{"compound": "SiMe4 adsorbed on α-cristobalite SiO2(101) with 4.9 single silanols per nm²", "system": "coverage 0.61 per nm², intact", "method": "RPBE-D3//r²SCAN+rVV10", "remark": "the same calculation in r2SCAN+rVV10 missed its lab check", "adsorbate binding energy Eb (more negative = stronger binding) [eV]": -0.41}